DFT results

compound, symmetry, method, result
Hf3Fe4Al, R-3m, PET-OMat-S (machine-learned potential), lowest optical phonon frequency at Γ (imaginary shown as negative) 111.0 cm-1
double perovskite BaNdMn2O6, -, GGA-PBEsol, R(589 nm) 19.53 %; refractive index at 589 nm 1.980; extinction coefficient κ (λ = 589 nm) 0.981; refractive index at 193 nm 2.160; extinction coefficient κ (λ = 193 nm) 0.830